Computed values

According to r2SCAN meta-GGA, I1 Li1 (space group P6₃mc, hexagonal) has a clamped-ion permittivity ε∞ computed with the r2SCAN functional of 3.07. Experiment gives I1 Li1 (Fm-3m) an electronic permittivity of 3.8.